Calculated properties

1. amorphous SiO2 with 4.1 Si-CH3 per nm², surface C atom (bonded to 3 H, and to C of the adsorbate; 2.2 Å above the adsorbate-free surface's top heavy atom) beside reacted hexafluorobutadiene (split into C5H3F5 (with CH3 from the slab, with no bond to the surface) and F (on Si)), coverage 0.69 per nm²: r2SCAN ΔSCF on r2SCAN+rVV10 geometries (remark: its lab check passed, but had no case like this; one small patch, and a learned potential made the glass; other products may be lower) core-level C 1s binding energy (from the vacuum level of the adsorbate-free surface, calibrated to one measured line) 290.82 eV
2. adsorbate-free Ru (0001) facet, C atom (bonded to 2 C and N, and to Ru of the surface; C-C 1.42 to 1.44 Å, C-N 1.42 Å, C-surface Ru 2.35 Å) of intact adsorbed benzotriazole, θ = 0.99 nm⁻²: PBEsol ΔSCF on r2SCAN+rVV10 geometries (remark: its lab check passed, but had no case like this) core-level C 1s binding energy (from the Fermi level, calibrated to one measured line) 285.64 eV
3. a-HfO₂ functionalized with OH at 6.7 groups/nm², C atom (in C5H9O2; bonded to 3 H and C; one of 3 alike) of reacted tBuCOOH (split into C5H9O2 (on Hf) and H (on O)), θ = 0.84 nm⁻²: PBEsol ΔSCF on r2SCAN+rVV10 geometries (remark: its lab check passed, but had no case like this; one small patch, and a learned potential made the glass; other products may be lower) core-level C 1s binding energy (from the vacuum level of the adsorbate-free surface, calibrated to one measured line) 289.85 eV
4. Al₂O₃(0001) (α phase, clean surface), C atom (bonded to H, 2 C and Mg; C-C 1.41 to 1.42 Å, C-Mg 2.46 Å; one of 2 alike) of intact adsorbed MgCp2, θ = 0.73 nm⁻²: PBEsol ΔSCF on r2SCAN+rVV10 geometries (remark: its lab check passed, but had no case like this; partly dissociated, with a bond stretched by over 18%) core-level C 1s binding energy (from the vacuum level of the adsorbate-free surface, calibrated to one measured line) 289.41 eV
5. bare Mo(110), C atom (bonded to 2 H and 2 C) of intact adsorbed EtCOOH, coverage 0.89 per nm²: RPBE ΔSCF on r2SCAN+rVV10 geometries (remark: its lab check passed, but had no case like this) core-level C 1s binding energy (from the Fermi level, calibrated to one measured line) 285.27 eV
6. bare Si(100), with buckled dimers (p(2×2)), C atom (in C2H5O; bonded to 2 H, O and C) of reacted Si(OEt)4 (split into C6H15O3Si (on Si) and C2H5O (on Si)), coverage 0.85 per nm²: PBEsol ΔSCF on r2SCAN+rVV10 geometries (remark: its lab check passed, but had no case like this; other products may be lower) core-level C 1s binding energy (from the vacuum level of the adsorbate-free surface, calibrated to one measured line) 291.48 eV
7. bare amorphous InGaZnO4, C atom (bonded to F and 2 C, and to Ga of the surface) of intact adsorbed hexafluorobutadiene, coverage 0.86 per nm²: HSE06 ΔSCF on r2SCAN+rVV10 geometries (remark: its lab check passed, but had no case like this; one small patch, and a learned potential made the glass; a bond of the surface opens) core-level C 1s binding energy (from the vacuum level of the adsorbate-free surface, calibrated to one measured line) 292.25 eV